At the HSE12 level, a (110) slab of IrW (~8 Å thick ({100} of the parent cubic lattice), outermost Ir replaced by Co) shows a mean density of states in a window of roughly ±0.2 eV centred on E<sub>F</sub> of 0.386 states/eV per atom, a spin polarisation of the electronic states near the Fermi level of -13.68 % and a largest local magnetic moment (spin contribution) of 1.919 μB.

At the v2-sregTM level, the (110) facet of Nb<sub>2</sub>Ta<sub>9</sub> in #12 (8.9 Å thick film) shows a workfunction of 4.21 eV.

According to r2SCAN+SOC, CHfN<sub>2</sub>Nb<sub>2</sub> in #107 has a mean density of states in a window of roughly ±0.4 eV centred on E<sub>F</sub> of 0.277 states/eV per atom.

At the HSE06 level, BiCo<sub>4</sub>In<sub>4</sub>SbSn<sub>2</sub> in #6 (remark: doubtful: it includes the strain energy of another functional's geometry) shows a formation energy from the elements of 0.21 eV atom⁻¹.

At the r2SCAN+SOC level, AuSrZn<sub>11</sub> in #2 shows a mean density of states in a window of roughly ±0.4 eV centred on E<sub>F</sub> of 0.301 states/eV per atom.

According to rSCAN, Ge substituting for Ga (next to 3 As and 1 P) in Ga3Al3P2As4 in Pmm2 (1 in 6) has a calculated largest energy gap near the Fermi level of 1.170 eV and a calculated electronic gap between occupied and empty levels of 0.000 eV.

At the r2SCAN level, the (110) facet of AgNi<sub>2</sub>Si in #123 (5.8 Å thick film) shows a workfunction of 4.49 eV.

At the N12 level, neutral sulfur on the mercury site (site 2 of 2) in Hg<sub>2</sub>S<sub>4</sub>Si in #82 (vs. pure elements, 35 atoms/cell) (remark: doubtful: it includes the strain energy of another functional's geometry) shows an E<sub>form</sub> of 1.85 eV.